Simulation summary

Task: estimate the DFT (r2SCAN) result for a peroxide defect formed by hole self-trapping (charge state +2) in low-density a-InGaZnO4 (5.24 g/cm³) (localized within a few Å of an O site at the valence band maximum, originally coordinated by one Ga (1.81 Å) and two Zn (1.93, 1.95 Å)) (remark: a learned potential made the glass; not checked against measurements, and a related check on crystals missed; one site in one model; the holes would rather be in the valence band).
Answer: transition level below conduction band (+2/0) 1.78 eV and transition level above valence band (+2/0) -0.43 eV